Calculated properties

Q: What does r²SCAN give for a Si dangling bond (backed by three O) near the interface of SiO2 on Si0.5Ge0.5(001) strained to Si (3.6 Å into the amorphous SiO2 from interface 2, total charge 0, reaction: Si-Cl + H2O → Si-OH + HCl) (remark: one path at one site in one model; the reactants have a lower arrangement; only H's modes are counted, with one too many at the saddle; not checked against measurements)?
A: The zero-point energy of the transition state minus that of the reactant state, with hydrogen is -0.008 eV, the ΔE_ZPE‡ (forward, D) is -0.006 eV, the zero-point energy correction to the reverse barrier for hydrogen is 0.100 eV, the ΔZPE‡_rev (D) is 0.070 eV, the zero-point energy of the products minus that of the reactants, with hydrogen is -0.108 eV and the ZPE correction to the reaction energy (D) is -0.076 eV.

Q: What does r²SCAN give for V_O near the SiO2/Si0.75Ge0.25(001) interface, Si0.75Ge0.25 strained to Si (0.9 Å into the Si0.75Ge0.25 from interface 1, total charge 0, reaction: among the atoms of Si-Si + NH3, a step that breaks N-H and forms Si-H) (remark: one path at one site in one model; a more direct path may be much lower; only H's modes are counted; not checked against measurements)?
A: The zero-point energy of the transition state minus that of the reactant state, with hydrogen is -0.194 eV, the ΔE_ZPE‡ (forward, D) is -0.137 eV, the zero-point energy correction to the reverse barrier for hydrogen is -0.066 eV, the ΔZPE‡_rev (D) is -0.047 eV, the zero-point energy of the products minus that of the reactants, with hydrogen is -0.128 eV and the ZPE correction to the reaction energy (D) is -0.090 eV.

Q: What does r²SCAN give for oxygen vacancy near the a-La2O3/a-SiO2 interface (6.1 Å into the amorphous La2O3 from interface 1, total charge 0, reaction: among the atoms of the O vacancy + H2, a step that breaks La-O, La-O, La-O, La-H, La-H, La-H and La-O and forms La-O, La-O, La-H, La-O, La-H, La-O and La-H) (remark: one path at one site in one model; a more direct path may be much lower; a lower spin state wasn't relaxed; only H's modes are counted; not checked against measurements)?
A: The zero-point energy of the transition state minus that of the reactant state, with hydrogen is 0.101 eV, the ΔE_ZPE‡ (forward, D) is 0.071 eV, the zero-point energy correction to the reverse barrier for hydrogen is 0.084 eV, the ΔZPE‡_rev (D) is 0.060 eV, the zero-point energy of the products minus that of the reactants, with hydrogen is 0.017 eV and the ZPE correction to the reaction energy (D) is 0.012 eV.

Q: What does r²SCAN give for a Si3≡C• dangling bond near the SiO2/4H-SiC polar-face interfaces, model 3 (0.8 Å into the 4H-SiC from interface 2, the C face, (000-1), of 4H-SiC against SiO2, total charge 0, reaction: C• + H2 → C-H + H) (remark: one path at one site in one model; only H's modes are counted; the same calculation in HSE06 missed its lab check)?
A: The zero-point energy of the transition state minus that of the reactant state, with hydrogen is -0.114 eV, the ΔE_ZPE‡ (forward, D) is -0.081 eV, the zero-point energy correction to the reverse barrier for hydrogen is -0.075 eV, the ΔZPE‡_rev (D) is -0.053 eV, the zero-point energy of the products minus that of the reactants, with hydrogen is -0.039 eV and the ZPE correction to the reaction energy (D) is -0.028 eV.